Simulation summary

Q: What does LAK on r2SCAN geometries give for an O atom (bonded to 3 In; 2.95 Å from the defect) at an O vacancy holding one H (charge -1; as H on metal; the missing O was bonded to 3 In; nearest metals In at 1.7 Å, In at 1.9 Å, In at 2.4 Å, Ga at 3.4 Å and In at 3.4 Å) in a-InGaO (In:Ga = 1:1) (remark: such values missed their lab check; a learned potential made the glass; metals trap two of the electrons, and in HSE06 such forms are almost never as stable as charge +1)?
A: The nuclear quadrupole coupling constant C_Q of ¹⁷O is 3.41 MHz.

Q: What does HISS give for oxygen vacancy point defect in non-crystalline InGaZnO4 (168-atom cell, configuration 8, Fermi energy at the conduction band edge, ½O2 reference) (remark: a learned potential made the glass; not checked against measurements)?
A: The formation energy of the most favorable site in the 0 charge state is 2.35 eV.

Task: estimate the HSE06 result for a native Si interstitial (Si_i) in quartz (SiO2) (space group P3_221) (charge +1, spin 1/2, about C1 symmetry, nucleus: O with 3 Si at 1.74 to 1.85 Å, 1.85 Å from the atom with the most spin) (remark: the state is in doubt).
Answer: PAW-sphere p spin population of the atom 0.015 electrons

Q: What does r2SCAN+rVV10 give for the reaction Ru(EtCp)2 → C14H17Ru* + H* (by C-H scission; Ru(EtCp)2 = bis(ethylcyclopentadienyl)ruthenium) at a full inhibitor layer of ethanol (bound by EtOH → C2H5O* + ½ H2; 4.7 per nm²), less one molecule per cell, on bare Cu(111) (1.48 nm² cell) (remark: not checked against measurements; the inhibitors move aside, over an unknown barrier)?
A: The ΔEr for forming the adsorbed products from the non-interacting reactants is -0.48 eV.

Task: estimate the ωB97M-V/C-PCM//B3LYP-D4 result for SiF3–OSi(OH)2F + H3O⁺(aq) (Si–O acid hydrolysis, SiO2 cluster model) (3 additional explicit H₂O, etchant at 1 mol L⁻¹, associative reaction path) (remark: this method missed its lab check; the change with temperature is unreliable; probably too high, as the hydronium must stay beside the bond).
Answer: log10 of the Eyring rate constant per bond (s⁻¹) at 80 °C and 1 M etchant -2.2 and log10 of the Eyring rate constant per bond (s⁻¹) at 160 °C and 1 M etchant -1.6

Task: estimate the r2SCAN result for monolayer NbOBr2 (NbOI2 type) (under +4% biaxial strain, relaxed from a polar initial structure) (remark: not checked against measurements).
Answer: VBM energy with the top-side vacuum level set to zero -5.827 eV and conduction band edge with respect to the vacuum level above the slab -4.491 eV

Task: estimate the r2SCAN+rVV10 result for single Cu atom on freestanding 1H-WSe2 monolayer with one Se vacancy in the top Se layer (landing site when arriving from above) (remark: this method missed its lab check).
Answer: height relative to the layer mid-plane (negative below) 1.75 angstrom

Task: estimate the PBEsol result for the band of the twist of CH2 bonded to C and N (one mode per cell) at the reacting site after the step Si-H* + Hf(NEtMe)4 → Si-NEtMe* + HfH(NEtMe)3 on Si(100)-(2×1)-H phase with all dimers doubly occupied as H–Si–Si–H (A_cell = 1.2 nm²) (remark: the product may have lower forms).
Answer: ν̃_harm 1284 cm-1

Q: What does PBEsol ΔSCF on r2SCAN+rVV10 geometries give for a Cl atom (bonded to B, and to W of the surface; one of 3 alike) of intact adsorbed BCl3 on bare W(110) (coverage 0.88 per nm²) (remark: its lab check passed, but had no case like this; at best metastable, as a reacted form is lower)?
A: The Cl 2p3/2 binding energy (referenced to the Fermi level, calibrated to one measured line) is 199.74 eV.

Q: What does rev-vdW-DF2//r2SCAN+rVV10 give for the reaction CHO2* → H* + CO2 at a full inhibitor layer of HCOOH (bound by HCOOH → CHO2* + ½ H2; 7.6 per nm²) on bare Ru(0001) (1.57 nm² cell) (remark: r2SCAN+rVV10 missed its lab check on layers' densities and losses; a higher saddle may lie on the way)?
A: The energy barrier is 0.94 eV.

Task: estimate the a collision-limit estimate on CCSD(T)//PBE0-D3(BJ) result for the gas-phase reaction Zn(CH2Ph)Cl → ZnCl + CH2Ph (remark: not checked against measurements).
Answer: log10 of the upper-bound first-order rate constant (s⁻¹) in the high-pressure limit at 200 °C -12.0, log10 of the upper-bound first-order rate constant (s⁻¹) in the high-pressure limit at 300 °C -6.7 and log10 of the upper-bound first-order rate constant (s⁻¹) in the high-pressure limit at 400 °C -2.9

Task: estimate the r2SCAN result for an In-for-Li substitution (In_Li) in ferroelectric LiNbO3.
Answer: Q_Bader(In), q = +2 2.00 e

Task: estimate the HSE06 result for a V_O–Cl complex near the a-Al2O3/bixbyite In2O3(001) interface (2.4 Å past interface 1 into the bixbyite In2O3) (remark: one site in one model).
Answer: total spin moment in charge state +1 0.00 Bohr magnetons, nearest-neighbor distance of the Cl atom, to In, charge state +1 2.427 angstrom and IAO charge of the Cl atom, charge state +1 -0.09 e

Q: What does scalar-relativistic MP2 give for the aluminum–krypton neutral-atom pair in isolation (vs. Ecm, classical scattering on the repulsive part of V(r), lowest state found) (remark: not checked against measurements)?
A: The transport cross section at 100 eV is 3.79 Å², the transport cross section at 300 eV is 2.05 Å², the transport cross section at 1000 eV is 1.00 Å² and the transport cross section at 3000 eV is 0.457 Å².

Q: What does CCSD(T)//ωB97X-D3(BJ) give for the gas-phase silylation SiH3N(CH3)2 + SiH4 → CH3N(CH3)SiH2SiH3 + H2 (remark: not checked against measurements)?
A: The H(TS) − H(separated reactants) at 298 K on the singlet (S = 0) surface is 238.9 kJ mol⁻¹.

Task: estimate the rev-vdW-DF2 result for the reaction Al(CH3CH(CH2)CH3)3I* → Al(CH3CH(CH2)CH3)2I* + CH3CH(CH2)CH3* on Al-terminated θ-CuAl2(001) (remark: this method missed its lab check; only an estimate, as no saddle converged).
Answer: activation energy from the adsorbed reactant 0.35 eV

Q: What does HSE06 on r2SCAN geometries give for a Ga atom (neighbours O at 1.84, 1.88, 1.92 and 1.92 Å; nearest metal Ga at 2.99 Å; 1.81 Å from the defect) at an O vacancy (charge +1; the missing O was bonded to 3 Ga; nearest metals Ga at 1.8 Å, Ga at 1.8 Å, Ga at 2.1 Å, Ga at 3.6 Å and Ga at 3.7 Å) in a-InGaO (In:Ga = 1:5) (remark: a learned potential made the glass; this form is never the stable one in HSE06)?
A: The spin-up minus spin-down s-electron count in the atomic PAW sphere is 0.008 electrons, the atomic p spin population (PAW sphere) is 0.009 electrons and the on-site d spin population (PAW sphere) is 0.007 electrons.

Q: What does ωB97M-V/C-PCM//B3LYP-D4 give for the SiF3-GeH3 + CH3C(O)OOH reaction in water (Si-Ge bond oxidation, cluster model of SiGe) (explicit solvation by 3 extra waters, 1 molar etchant, oxidation in more than one elementary step) (remark: this method missed its lab check)?
A: The G(reactant complex) − G(separated reactants) at 25 °C is 30.6 kJ mol⁻¹, the ΔG at 25 °C from the separated reactants to the first transition state (Si–O bond formation with hydrogen transfer) is 42.3 kJ mol⁻¹, the ΔG of the adduct intermediate with respect to the separate reactants at 25 °C is 39.6 kJ mol⁻¹, the Gibbs free energy change from the free reactants to the second transition state (Ge–O bond forms as the Si–Ge and O–O bonds break and hydrogen is transferred) at 25 °C is 61.5 kJ mol⁻¹ and the Gibbs free energy of the product complex relative to the separated reactants at 25 °C is -450.1 kJ mol⁻¹.

Task: estimate the LAK + Boltzmann transport with a constant relaxation time result for Ti2Ni-type Hf2Rh (r2SCAN-relaxed structure) (remark: the same calculation in r2SCAN missed its lab check on Hall coefficients for a constant mean free path; the mean Hall coefficient's sign depends on the scattering that is assumed; may not be converged).
Answer: ordinary low-field Hall coefficient RH at 295 K (negative for electrons) 1.76 ×10⁻¹⁰ m³/C

Q: What does r2SCAN+rVV10 give for NH3 on non-crystalline Si3N4 with surface densities of 4.3 F and 4.3 NH per nm² (associative (non-dissociative) adsorption at 0.86 nm⁻²) (remark: not checked against measurements; one small patch, and a learned potential made the glass; the surface is metastable, as it has a lower form)?
A: The binding energy to the surface (negative if bound) is -0.81 eV.

Q: What does ωB97M-V//r2SCAN+rVV10 give for the reaction CH3* + H* → CH4(g) (recombinative desorption) at two bonded surface atoms (Ga-CH3 and As-H) on otherwise clean GaAs(111)A-2×2 (lateral cell area of 1.66 nm²) (remark: r2SCAN+rVV10 missed its lab check on barriers; a higher saddle may lie on the way)?
A: The energy barrier is 1.76 eV and the reverse barrier from the adsorbed products is 2.33 eV.

Q: What does HSE06 ΔSCF on r2SCAN geometries give for a Li interstitial (Li_i) in wurtzite ZnO (charge +1, atom: Li with 3 O at 1.92 Å and 6 Zn at 2.40 to 2.48 Å, part of the defect) (remark: such values missed their lab check, which had only other elements)?
A: The Li 1s core-level shift with respect to Li_Zn in the -1 charge state is 2.71 eV.

Q: What does dielectric-dependent range-separated hybrid r2SCAN give for a vacancy of Mo in free-standing monolayer MoSSe (Janus 2H) (remark: such values missed their lab check)?
A: The (-/2-) double acceptor level above the valence band is 2.32 eV, the (-/2-) double acceptor level below the conduction band is 0.28 eV and the ε(-1/-2) − E_vac is -4.02 eV.

Task: estimate the r2SCAN result for Ir (space group Fm-3m) (uniaxial strain εzz, z ⊥ (100), εxx = εyy = εxy = 0) (remark: past the first instability in r2SCAN).
Answer: in-plane normal stress in the [010] direction at the highest stress (tensile positive, compressive negative) 27.0 GPa, in-plane normal stress perpendicular to [010] at maximum stress (tension positive) 27.0 GPa, shortest interatomic distance d(Ir–Ir) at the highest stress for pairs that were neighbours before straining 2.72 angstrom and largest separation of initially neighboring iridium atoms at the highest stress reached 3.02 angstrom

Task: estimate the r2SCAN result for an isolated [100] nanowire with a diameter of 0.78 nm, made of cobalt silicide CoSi (space group P2_13) (20-atom Co10Si10 repeat unit) (remark: magnetic here, unlike the bulk, perhaps spuriously; functionals differ widely on its moments).
Answer: N(EF) 0.315 states/(eV atom)

Task: estimate the r2SCAN result for an O atom (bonded to 1 In and 2 Ga; 2.95 Å from the defect) at an O vacancy holding one H (charge +1; as H on metal; the missing O was bonded to 1 In, 1 Ga and 1 Zn; nearest metals Ga at 1.7 Å, Zn at 2.1 Å, In at 2.1 Å, In at 3.6 Å and In at 3.8 Å) in amorphous 2:1:1 indium-gallium-zinc oxide (remark: such values missed their lab check; a learned potential made the glass).
Answer: nuclear quadrupole coupling constant C_Q of ¹⁷O 4.72 MHz and quadrupolar asymmetry 0.60

Q: What does transition-state theory on rev-vdW-DF2//r2SCAN+rVV10 give for bis(ethylcyclopentadienyl)ruthenium adsorbed on a full inhibitor layer of butanethiol (bound by BuSH → C4H9S* + ½ H2; 5.6 per nm²), less one molecule per cell, on bare TiN(100) (1.78 nm² cell) (remark: not checked against measurements; the reference layer relaxed to a lower form; with estimated vibrations)?
A: The decadic logarithm of the molecular desorption rate constant in s⁻¹ at 150 °C is 12.9.

Q: What does TASK on r2SCAN geometries give for Ta-doped InGaZnO4 (R3m, 6.25% of Ga sites, 7.7×10²⁰ cm⁻³) (layered Ga/Zn ordering, periodically repeated neutral impurities, r2SCAN lattice of the pure host crystal, spin-orbit coupling not included) (remark: not checked against measurements)?
A: The mean energy of the lowest Ta d level in the conduction band (above the valence band edge) is 4.23 eV, the bottom of the lowest Ta d level in the conduction band (above the valence band edge) is 4.14 eV, the top of the lowest Ta d level in the conduction band (above the valence band edge) is 4.28 eV, the filling of the lowest Ta d level in the conduction band is 0.0 % and the share on Ta of the lowest Ta d level in the conduction band is 58 %.

Task: estimate the r2SCAN result for interstitial K in a-C:H (36 at.% H) (EF = E_CBM − Eg/2) (remark: not checked against measurements; the glass is a bond-switching model).
Answer: equilibrium charge state 1 e

Q: What does harmonic transition-state theory on RPBE//rev-vdW-DF2 give for HN(CH3)2* dissociation to CH3NHCH2* + H* at the (110) surface of molybdenum?
A: The log10 of the forward rate coefficient in s⁻¹ at 200 °C is 5.7, the log10 of the forward rate coefficient in s⁻¹ at 300 °C is 6.9, the log10 of the forward rate coefficient in s⁻¹ at 400 °C is 7.7, the base-10 logarithm of the per-site reverse rate constant in s⁻¹ at 300 °C and unit coverages is 2.6 and the log10 of the fraction of gas-phase collisions with the surface that lead to reaction at 300 °C is -6.4.

Q: What does rev-vdW-DF2 give for Ta3Br7 (space group Cmce) (remark: not checked against measurements)?
A: The enthalpy of formation at 298 K from solid Ta and Br2 gas at 1 bar (harmonic approximation) is -1.088 eV/atom.

Task: estimate the rev-vdW-DF2 result for *HCO → *CH + *O on the Al/Sc-terminated Al3Sc(111) facet (remark: not checked against measurements).
Answer: reaction energy E_rxn, non-interacting separate adsorbates -1.85 eV